First-principles data

HSE06 on r2SCAN geometries predicts that an O atom (bonded to 3 In and 1 Ga at 1.87 to 2.52 Å) in amorphous In-Ga-Zn-O (In:Ga:Zn = 3:1:2) (quenched structure 1, no defects) (remark: such values missed their lab check; a learned potential made the glass; the sign means little, as η is near 1) has a quadrupole coupling C_Q of ¹⁷O of -3.19 MHz.
B2GP-PLYP-D3(BJ)//ωB97X-D3(BJ) predicts that gaseous ZrH3 (name: zirconium trihydride) (remark: not checked against measurements; a ground state's spin is unsure) has an adiabatic electron affinity of 0.63 eV and an anion vertical detachment energy of 0.74 eV.
r2SCAN+rVV10 predicts that the reaction Si-O + H2O → Si-OH + H-O of one molecule with one Si-O bond in non-crystalline SiOₓ of composition x = 1.5 (Si44O66 cell) (at one 1.65 Å bond picked for a low transition state, with the attacked Si bonded to 3 O and 1 Si, and the leaving O to 2 Si at an angle of 121° to the bond, in the product) (remark: the glass is a bond-switching model) has a Bader charge of the attacked Si of 2.13 e, a Bader charge of the leaving O of -1.49 e, a Bader charge of the molecule's O of -1.48 e and a Bader charge of the transferred H of 0.67 e.
transition-state theory with Eckart tunneling on ωB97M-V//ωB97X-D3(BJ) predicts that the gas-phase reaction MoO2Br2 + Si(OOH)(OSiH3)3 → MoO2(OOSi(OSiH3)3)Br + HBr (second reactant: a molecular model of a hydroperoxide; surface modeled: silica) (remark: not checked against measurements; another of the model's groups binds in the highest saddle, which may lie too low) has a log10 of the reaction probability per collision (100 °C, high-pressure limit) of -11.5, a log10 of the reaction probability per collision (200 °C, high-pressure limit) of -10.7, a log10 of the reaction probability per collision (300 °C, high-pressure limit) of -10.1 and a log10 of the reaction probability per collision (400 °C, high-pressure limit) of -9.7.